Simulation summary

Calculations on Ta$_{2}$Ru$_{3}$Si$_{2}$ [R3m, #160] with r²SCAN yield a splitting of the top two valence bands of 0.00 eV.
Calculations on ScTi$_{2}$InC [P4/mmm, #123] with r²SCAN yield a magnitude of the Ti quadrupole coupling constant of 74.3 MHz, a highest pure quadrupole resonance frequency of titanium of 15.9 MHz, an electric field gradient (EFG) V$_{zz}$ at indium nuclei of 1.75 ×10²¹ V/m², a η of the EFG at In of 0.00, a magnitude of the In quadrupole coupling constant of 32.8 MHz and a highest pure quadrupole resonance frequency of indium of 5.46 MHz.
Calculations on NaTm(SeO$_{4}$)$_{2}$ [P$\bar{1}$, #2] with r2SCAN shifted to the HSE06 gap yield a long-wavelength limit of the optical refractive index n$_{∞}$ of 1.74, a high-frequency relative permittivity of 3.03, a RI at 589 nm of 1.76, a long-wavelength birefringence of 0.057, a 589 nm birefringence of 0.059 and a reciprocal dispersive power of 54.
Calculations on Sr$_{2}$MgAu$_{3}$Ga$_{4}$ [P$\bar{4}$m2, #115] with r²SCAN yield a shortest Au–Ga distance of 2.59 angstrom, a shortest Mg–Ga distance of 2.70 angstrom and a shortest Sr–Au distance of 3.37 angstrom.
Calculations on Sr$_{3}$Ag$_{7}$In$_{2}$ [R$\bar{3}$m, #166] with r²SCAN yield an average volume per atom of 23.7 Å3/atom.
Calculations on Ba$_{3}$Ag$_{2}$ [I4/mmm, #139] with r2SCAN+rVV10 yield an electron occupation of the 5p subshell per barium atom of 6.0, a Ba 5p-band center vs. E$_{F}$ (occupied states) of -14.43 eV, an electron occupation of the 4d subshell per silver atom of 9.9 and an Ag 4d-band center vs. E$_{F}$ (occupied states) of -4.91 eV.
Calculations on ScPd$_{4}$Sn [C2/m, #12] with r²SCAN yield a Fermi-level DOS projected onto Sc 3d orbitals (per eV per Sc atom) of 0.67, a Fermi-level DOS projected onto Pd 4d orbitals (per eV per Pd atom) of 0.25, a Fermi-level DOS projected onto Sn 5s orbitals (per eV per Sn atom) of 0.083 and a Fermi-level DOS projected onto Sn 5p orbitals (per eV per Sn atom) of 0.55.
Calculations on MoPt2Ge2Si [Pmc21] with r²SCAN yield a L* of 74, a CIE a* of 1, a CIELAB b* of 0.00 and a C* (CIELAB color) of 1.
With r²SCAN, we obtain for ZrNbNiSi$_{2}$ [C2/m, #12] (remark: metallic, and in good metals electrons carry most of the heat) a B/G ratio of 1.76, a longitudinal wave velocity of 7.04 km s⁻¹, a S-wave velocity V$_{S}$ of 4.01 km s⁻¹, a Debye sound velocity v$_{D}$ of 4.45 km s⁻¹, a Debye temperature of 537 K and a minimum lattice thermal conductivity κ$_{min}$ of 1.4 W/m·K.
With r²SCAN, we obtain for Bi$_{3}$InTa$_{4}$O$_{16}$ [P1, #1] a ΔE$_{f}$ of -2.45 eV atom⁻¹.
Calculations on Fe$_{10}$O$_{9}$F$_{11}$ [P1, #1] with r2SCAN+U shifted to the HSE06 gap yield an index of refraction at 589 nm along a principal axis tilted 32° from a of 1.99, a refractive index at 589 nm approximately along c* of 2.16 and an index of refraction at 34° to the b-axis for a wavelength of 589 nm of 2.18.
With r²SCAN, we obtain for TiAs$_{2}$O$_{7}$ (titanium pyroarsenate) [P2$_{1}$/c, #14] an electric field gradient (EFG) V$_{zz}$ at titanium nuclei of 1.29 ×10²¹ V/m², a η of the EFG at Ti of 0.93, a magnitude of the Ti quadrupole coupling constant of 7.69 MHz and a highest pure quadrupole resonance frequency of titanium of 1.50 MHz.